Q: What does r²SCAN give for an O atom (bonded to 1 In and 4 Zn; 2.83 Å from the defect) at interstitial H (charge -1; as H on metal; nearest metals Zn at 1.7 Å, Zn at 1.9 Å, Zn at 2.5 Å, Zn at 2.8 Å and Zn at 3.1 Å) in amorphous indium gallium zinc oxide with an atomic ratio of In:Ga:Zn = 2:1:3 (remark: such values missed their lab check; a learned potential made the glass; usually not the lowest form at this charge; includes a lasting rearrangement of the glass)?
A: The ¹⁷O quadrupole coupling constant (C_Q) is 1.71 MHz and the asymmetry parameter of the nuclear quadrupole interaction is 0.59.

Q: What does HSE06 give for a defect pair of a C atom occupying an O lattice site and Li at an interstitial site ($\mathrm{C_{O}}$–$\mathrm{Li_{i}}$) in α-quartz silica in #154 (minimum-energy configuration at every charge state) (remark: the supercell may bias an open shell's anisotropy; not checked against measurements)?
A: The dE_f/dε for biaxial strain in the (001) plane, tension positive, q = 0 is -43 meV/%, the rate of change of the formation energy with uniaxial-stress tensile strain along [100], q = 0, lowest value over orientations is -47 meV/% and the strain derivative of the defect formation energy for uniaxial stress along [100] (tensile strain positive), charge state 0, maximum over defect orientations is 5 meV/%.

Q: What does r2SCAN+rVV10 give for the Pt(111)/wz-Al$_{0.67}$Sc$_{0.33}$N(0001)/Pt(111) heterostructure under short-circuit conditions (8 cation planes thick, ordered alloy with zigzag chains of the rarer cation, fcc Pt strained to fit the film, abrupt single-domain model, with 1 N removed and 1 O added for each outermost cation at its top interface, polarized away from the top interface, planes counted from the interface that the polarization points away from) (remark: not checked against measurements)?
A: The out-of-plane polar off-centering of cations relative to anions in cation plane 8 is 0.57 Å.

Q: What does r2SCAN+rVV10//rev-vdW-DF2 give for the reaction Rh(acac)3* → Rh(CH3C(O)CC(CH3)O)(acac)2* + H* on Al/Rh-terminated RhAl(110) (acac: acetylacetonate) (remark: this method puts whole depositions too far uphill; the surface itself rearranges; close to its periodic image, so may depend on the cell's size)?
A: The ΔE$_{rxn}$ (species adsorbed separately) is -1.80 eV.

Q: What does RPBE//r2SCAN+rVV10 give for the reaction O-H* + SiH(NMe2)3 → O-SiH(NMe2)2* + HNMe2 (first ligand exchange) on α-Al$_2$O$_3$(0001) after chlorination, bearing 5.1 terminal Cl and 5.1 bridging OH per nm² (surface supercell of 1.37 nm²) (remark: not checked against measurements)?
A: The adsorption energy before reaction, E(adsorbed) − E(separated) is 0.43 eV, the reaction energy ΔE, separated reactants → separated products is 2.98 eV, the ΔE$_{rxn}$ from the separated reactants to the separated products, at the most favourable site found is 1.74 eV, the reaction energy to the adsorbed product state, referenced to the separated reactants, before desorption is 3.13 eV and the desorption energy E$_{des}$ (gaseous product) is -0.15 eV.

Task: estimate the ωB97M-V//ωB97X-D3(BJ) result for the gas-phase dissociative electron attachment e⁻ + BMe2(acac) → BMe(acac)⁻ + CH3 (acac: acetylacetonato) (remark: not checked against measurements).
Answer: thermodynamic energy threshold E$_{thr}$ at 0 K 2.38 eV

Q: What does RPBE//rev-vdW-DF2 give for the reaction SiH4* → SiH3* + H* on Si-terminated Mo3Si(110) precovered with 17.7 Si per nm² (1.35 nm² cell) (remark: the surface itself rearranges; the layer rearranges into a lower form than its reference; the saddle has no imaginary mode on a rigid slab; the search may have missed a lower arrangement of the layer)?
A: The reverse E$_a$ relative to isolated adsorbed products is 1.52 eV.

Task: estimate the r2SCAN + T-matrix result for the Ga vacancy in β-gallium oxide in #12 (tetrahedrally coordinated Ga site, charge state -3) (remark: not checked against measurements; the defect's scattering is probably a little low; a charged defect's resonance can depend on the cell's size; the change in the bonds probably reaches beyond the atoms calculated; a lower structure may have been missed; this charge state may not be the stable one).
Answer: lowest frequency of resonant phonon scattering, identified from phase shifts, sharp or broad 3.1 THz

Q: What does r2SCAN on r2SCAN+rVV10 geometries give for an O atom (in HOZn; bonded to H and Zn, and to Zn of the surface) of the adsorbed product of the step O-ZnMe* + H2O → O-Zn(OH)* + CH4 (earlier: ZnMe2 binds at O-H and loses Me as CH4) on hydroxylated (0001) surface of wurtzite ZnO with 5.6 bridging OH groups per nm² (adsorbate coverage of 0.92 per nm²) (remark: the slab has an unscreened polarization field; the product may have lower forms)?
A: The initial-state Bader charge of O (no core hole) is -1.27 e, the Bader atomic charge q(O) in the core-hole final state, hole charge counted is -0.86 e and the Bader electron gain ΔN of the adsorbate in response to core ionization (overestimates the transferred charge) is 0.32.

Q: What does r2SCAN+rVV10 give for the band of the symmetric C-H stretch of CH3 bonded to In (2 modes per cell) at the reacting site after the step InMe3 → InMe2* + Me* on Ru(0001)-(2×2)-O (hcp hollow, 1/4 ML) (simulation cell of 1.0 nm²) (remark: the product may have lower forms)?
A: The average bond length for the stretching mode is 1.092 Å and the bond-projected interatomic force constant in Cartesian coordinates is 30.8 eV/Å².

Q: What does r²SCAN give for a Zn atom (neighbours O at 2.05, 2.09, 2.09 and 2.21 Å; H at 1.89 Å; nearest metal Ga at 2.90 Å; 1.7 Å from the defect) at an O vacancy holding one H (charge 0; as H on metal; the missing O was bonded to 1 Ga and 2 Zn; nearest metals Zn at 1.7 Å, Ga at 1.8 Å, Zn at 2.1 Å, Zn at 3.1 Å and Zn at 3.2 Å) in amorphous In-Ga-Zn oxide (In:Ga:Zn = 1:1:4) (remark: not checked against measurements; a learned potential made the glass; it may ionize in a larger cell; the isotropic part lacks core polarization; this form is never the stable one in HSE06)?
A: The contact hyperfine coupling to the Zn-67 nucleus is 20.6 MHz, the ⁶⁷Zn hyperfine coupling A$_{xx}$ (smallest-magnitude principal value) is 15.3 MHz, the principal ⁶⁷Zn HFCC (middle in magnitude) is 17.3 MHz and the largest-magnitude ⁶⁷Zn A-tensor principal component is 29.3 MHz.

Task: estimate the harmonic transition-state theory on rev-vdW-DF2 result for the elementary step CH$_3$OH* → CH$_3$O* + H* on (CH$_3$)$_3$CN-covered Mo(321) with 3.0 preadsorbed (CH$_3$)$_3$CN per nm² (A = 1.67 nm²) (remark: this method missed its lab check on clean surfaces' barriers; the layer has a lower arrangement that the search missed; the search may have missed a lower arrangement of the layer; any barrier to entering the layer is left out).
Answer: common logarithm of the reaction probability per surface collision from the gas phase at 300 °C, layer blocking not included 0.0

Q: What does rev-vdW-DF2 give for the band of the bend of OH bonded to three Mg (mixed with the bend of OH bonded to Hf and three Mg; the 3rd highest in wavenumber of 4 such; 3 modes per cell) at the reacting site after the step O-H* + Hf(NMe2)4 → O-Hf(NMe2)3* + HNMe2 on MgO(111) surface carrying 13.1 bridging OH groups per nm² (simulation cell of 0.9 nm²) (remark: such values missed their lab check in r2SCAN+rVV10; the product may have lower forms)?
A: The mean harmonic wavenumber weighted by IR intensity is 775 1/cm.

Q: What does r²SCAN give for decohesion between adjacent (0001) planes in chromium disilicide (CrSi$_2$) in #180 (C40 structure, cleaved between layers 2.10 Å apart, both surfaces terminated by Cr and Si) (remark: not checked against measurements)?
A: The relaxed work of separation W$_{sep}$ in the 1×1 surface cell (both surfaces combined) is 3.59 J/m^2, the sum of the unrelaxed surface energies of the two cleavage faces (γ$_1$ + γ$_2$) is 3.79 J/m^2, the σ$_{max}$ of the rigid traction–separation curve is 37.4 GPa, the displacement jump at peak traction is 0.45 Å and the rigid decohesion energy per bond crossing the cleavage plane is 0.65 eV.

Q: What does PW6B95-D3(BJ)//ωB97X-D3(BJ) give for the gas-phase silylation reaction BBr$_3$ + SiH$_2$Cl$_2$ → BBr$_2$SiHCl$_2$ + HBr (remark: not checked against measurements)?
A: The reaction enthalpy ΔH$_r$ (298 K) is 74.0 kJ mol⁻¹.

Q: What does r2SCAN with semicore states give for a Ga atom (bonded to 4 O at 1.80 to 1.87 Å) in amorphous In-Ga mixed oxide with a molar In-to-Ga ratio of 1:1 (melt-quench model no. 7, without defects) (remark: such values missed their lab check; a learned potential made the glass)?
A: The quadrupole interaction constant C_Q of the ⁷¹Ga nucleus is -20.9 MHz.

Q: What does BEEF-vdW on rescaled rev-vdW-DF2 geometries give for Mg_Si in Ti$_5$Si$_3$(0001) (top surface layer, Si/Ti-terminated) (Mg moves off-site on relaxation) (remark: the same calculation in rev-vdW-DF2 missed its lab check on pure metals; not fully relaxed; reference state: run without spin, though it may be magnetic)?
A: The E$_{seg}$ (vs. equivalent site 5.1 Å deep, negative when this site is preferred) is -1.62 eV.

Task: estimate the HISS result for substitutional N on an O site with added F near the amorphous Al$_2$O$_3$/amorphous InGaZnO$_4$ interface (6.5 Å into the a-InGaZnO$_4$ from interface 1) (remark: one site in one model; the glass itself may hold the carrier; includes a wider rearrangement of the stack; the same calculation in HSE06 missed its lab check).
Answer: thermodynamic transition level ε(+2/+1) relative to the valence band maximum of amorphous InGaZnO$_4$ 2.89 eV

Q: What does r2SCAN+rVV10 give for a single titanium adatom at an A-type step, with its square microfacet, on Zr(0001) (remark: this method missed its lab check on metal adatoms; functionals disagree on its spin; the slab's magnetism may be an artefact)?
A: The atomic adsorption energy at the ascending step edge, relative to the free atom (negative if bound) is -4.424 eV.

Q: What does PBEsol on HSE06 geometries give for a defect pair of a N atom occupying an O lattice site and a N atom occupying an O lattice site (NO–NO) in zirconium silicate (ZrSiO$_4$) in #141 (charge +1, spin 1/2, about C1 symmetry, nucleus: Zr with 6 O at 2.06 to 2.42 Å and 2 N at 2.16 to 2.25 Å, 2.16 Å from the atom with the most spin) (remark: a lower, rearranged state exists; the isotropic part lacks core polarization)?
A: The axial hyperfine parameter b of ⁹¹Zr (defined by A∥ = a + 2b) is -2.97 MHz.

Q: What does ωB97M-V/SMD//B3LYP-D4 give for the aqueous reaction Si(OH)3(N(CH3)(SiH3)) + H2O → SiH3(NHCH3) + Si(OH)4 (undissociated molecules at 1 mol/L in pure water, no explicit solvent) (remark: checked against only a few measurements)?
A: The reaction Gibbs energy Δ$_r$G at 25 °C is -44.4 kJ mol⁻¹ and the electronic reaction energy ΔE is -28.4 kJ mol⁻¹.

Task: estimate the DD-PBE0 on HSE06 geometries result for a Ge atom occupying a La lattice site (GeLa) in hexagonal lanthanum oxide in #164 (charge 0, spin 1/2, about C3v symmetry, nucleus: La with 7 O at 2.39 to 2.74 Å, 5.78 Å from the atom with the most spin, mean of 3 alike) (remark: this charge is never the stable one; the isotropic part lacks core polarization).
Answer: ¹³⁹La Fermi contact hyperfine coupling 7.20 MHz and lanthanum-139 axial hyperfine parameter b (with A∥ = a + 2b) 0.45 MHz

Task: estimate the r²SCAN result for an O atom (bonded to 2 In and 1 Ga; 2.66 Å from the defect) at interstitial H (charge -1; as a hydroxyl; nearest metals Ga at 2.4 Å, Ga at 2.4 Å, Ga at 2.5 Å, In at 2.6 Å and Ga at 3.1 Å) in amorphous In-Ga oxide (In:Ga = 1:2) (remark: not checked against measurements; a learned potential made the glass; metals trap two of the electrons, and in HSE06 such forms are almost never as stable as charge +1; includes a lasting rearrangement of the glass; without the cell's charged background, about 0.2 eV higher per unit of positive charge; with the core hole its sign may differ).
Answer: O 1s XPS binding energy shift (initial-state approximation) referenced to the mean of all O sites in the defect-free film -0.28 eV and initial-state ΔBE(O 1s) vs. the same atom without the defect 0.05 eV

Q: What does HSE06 on r2SCAN geometries give for a Ga atom (bonded to 4 O; 3.86 Å from the defect) at an O vacancy with one H 2.1 Å away (charge -1; as H on metal; the missing O was bonded to 1 Ga and 2 Zn; the metals nearest to the vacant site are Zn at 1.4 Å, Ga at 1.6 Å, Zn at 2.8 Å, Zn at 3.4 Å and Zn at 3.6 Å) in am-InGaZnO$_4$ (remark: such values missed their lab check; a learned potential made the glass; metals trap two of the electrons, and in HSE06 such forms are almost never as stable as charge +1)?
A: The quadrupole interaction constant C_Q of the ⁷¹Ga nucleus is -17.0 MHz.